α-cristobalite SiO2(101) with 4.9 single silanols per nm², C atom (in a molecule with no bond to the surface; bonded to 2 H, C and Ru; one of 2 alike) of intact adsorbed (2,4-dimethylpentadienyl)(ethylcyclopentadienyl)ruthenium, coverage 0.61 per nm² by r2SCAN ΔSCF on r2SCAN+rVV10 geometries (remark: its lab check passed, but had no case like this) -> C 1s core ionization energy (relative to the vacuum level of the surface with no adsorbate, calibrated using one experimental peak) 289.14 eV